First-principles data

GGA-PBEsol predicts that hexagonal MgBaOS (space group No. 186) has a c13 of 42.70 GPa, a c33 of 77.68 GPa, a c44 of 29.59 GPa, a νH of 0.315, a polycrystalline P-wave velocity of 4.813 km/s and a S-wave velocity of the polycrystalline material of 2.504 km/s.
PET-OMat-S (machine-learned potential) gives Cd4Zn2Se5Te (space group P3m1) a volume of 28.8 Å^3/atom.